DFT results

With dielectric-dependent range-separated hybrid r2SCAN, we obtain for Ti on Mo's site in free-standing monolayer 2H-MoSe2 (remark: such values missed their lab check) a transition level above valence band (+1/0) of 0.25 eV, a transition level below conduction band (+1/0) of 2.18 eV, a transition level relative to the vacuum level (+1/0) of -5.73 eV, a transition level above valence band (0/-1) of 1.05 eV, a transition level below conduction band (0/-1) of 1.39 eV and a transition level relative to the vacuum level (0/-1) of -4.94 eV.

Calculations on Si-doped wurtzite Al0.67Sc0.33N with Si on 18.8% of cation sites and charge-compensating vacancies on 6.25% of cation sites (σ = 0, single SQS configuration, Al20Sc16Si9N48) with r2SCAN+rVV10 yield a mean Bader charge of Al of 2.49 e, a mean Bader charge of Sc of 1.88 e, a mean Bader charge of Si of 3.15 e and a mean Bader charge of N of -2.26 e.

Calculations on the Br-loss channel forming SeBr2⁻ in DEA to gaseous SeBr3 with ωB97M-V//ωB97X-D3(BJ) (remark: not checked against measurements) yield a thermochemical threshold energy at 0 K of -1.92 eV.

Calculations on the reaction Ru(acac)3* + O* → Ru(acac)2* + CH3C(O)2CHC(CH3)O* on Ru(10-11) (acac: acetylacetonate) with r2SCAN+rVV10//rev-vdW-DF2 (remark: this method puts whole depositions too far uphill; close to its periodic image, so may depend on the cell's size) yield a reaction energy (each species adsorbed separately) of 0.25 eV.